Simulation summary

VMn2 (I4/mmm) by LDA (remark: without LO-TO splitting) => highest zone-center phonon frequency 349 cm⁻¹
NbTaB$_2$ (No. 26) by GGA-PBEsol (remark: without LO-TO splitting) => highest zone-center phonon frequency 649 cm⁻¹
Be$_2$Zn$_3$S$_4$Te (No. 160) by PET-OMAD-S (machine-learned potential) (remark: without LO-TO splitting) => highest zone-center phonon frequency 613 cm⁻¹
La$_4$Ga$_2$Pb$_3$Ge$_3$ (No. 5) by GGA-PBEsol (remark: without LO-TO splitting) => highest zone-center phonon frequency 236 cm⁻¹
TaNbN (No. 129) by PET-OMAD-S (machine-learned potential) (remark: without LO-TO splitting) => highest zone-center phonon frequency 584 cm⁻¹
AgCuS (No. 194) by vdW-DF-cx (remark: doubtful: it relaxed to a cell whose proportions differ from the given one's by over 8%; without LO-TO splitting) => highest zone-center phonon frequency 242 cm⁻¹
Mg$_6$Ag$_2$Pd (No. 164) by MACE-MPA-0 (machine-learned potential) (remark: without LO-TO splitting) => highest zone-center phonon frequency 258 cm⁻¹
LaAgOSe (No. 129), uniaxial strain ε = -2% along [001] by vdW-DF2 (remark: doubtful: the cell isn't fully relaxed; without LO-TO splitting) => highest zone-center phonon frequency 400 cm⁻¹
ScAu2Sb (I4/mmm) by PET-MAD-S 1.6 (machine-learned potential) (remark: without LO-TO splitting) => highest zone-center phonon frequency 213 cm⁻¹
LuCoSi (P4/nmm) by PET-OMat-S (machine-learned potential) (remark: without LO-TO splitting) => highest zone-center phonon frequency 364 cm⁻¹
SrCaO$_2$ (No. 123) by vdW-DF-cx (remark: without LO-TO splitting) => highest zone-center phonon frequency 384 cm⁻¹
trigonal RbK5P2 (P3m1), +0.75% isotropic strain within the (0001) plane by Hartree-Fock (remark: without LO-TO splitting) => highest zone-center phonon frequency 183 cm⁻¹